Calculated properties

[LDA] monoclinic ordered GaI₀.₅Br₀.₅ in C2/m, monoclinic (remark: doubtful: it includes the strain energy of another functional's geometry): formation energy = -0.59 eV atom⁻¹
[SCAN+rVV10] hexagonal Mo₂ZrC in P6₃/mmc, hexagonal (remark: doubtful: it includes the strain energy of another functional's geometry): formation energy = -0.02 eV atom⁻¹
[G0W0+BSE] dehydroxylated pyrophyllite (Al₂Si₄O₁₁) in P1̄, triclinic, (001) plane strained biaxially by +0.75%: EB of the lowest-lying direct exciton = 1.145 eV, energy of the first bright exciton = 6.032 eV, refractive index at λ = 589 nm from the Bethe–Salpeter equation = 1.581
[r2SCAN] orthorhombic ordered Mg₀.₂₅Cd₀.₂₅Zn₀.₅O in Pmm2, orthorhombic: lowest ω_opt(Γ) (< 0 if imaginary) = 73.83 1/cm, mean κ_lat (T = 300 K) = 14.80 W/(m·K), directionally averaged lattice thermal conductivity at 300 K without isotope scattering = 15.57 W/(m·K)
[r2SCAN+SOC] InAl6Sb3As4 in C2/m, at 8 GPa: calculated band gap = 0.00 eV
[PBEsol] orthorhombic Au₂MgSiSe₄ in Pmn2₁, orthorhombic: volume = 23.8 Å^3/atom
[PBEsol] hexagonal CsBr in P6₃/mmc, hexagonal: volume = 46.5 Å^3/atom
[SevenNet-0 (machine-learned potential)] orthorhombic IrSr₂O₃ in Immm, orthorhombic: bulk modulus B0 = 98 GPa
[HSEsol] tetragonal ordered InP₀.₄Sb₀.₆ in I4̄m2, tetragonal: volume = 30.1 Å^3/atom
[PBEsol] monoclinic MgSbSe₂I in C2/m, monoclinic, +1.6% uniaxial strain parallel to [100]: strain energy = 0.869 meV per atom, applied uniaxial stress (σ > 0 for tension) = 0.645 GPa
[PBEsol] CsSrIrH6 in F-43m: volume = 14.7 Å^3/atom
[PET-MAD-S 1.6 (machine-learned potential)] tetragonal ordered CuIn₀.₅Ga₀.₅Te₂ in I4̄2m, tetragonal, (001) plane strained biaxially by +0.5%: strain energy = 0.255 meV per atom, direction-averaged in-plane stress σip (positive for tension) = 0.282 GPa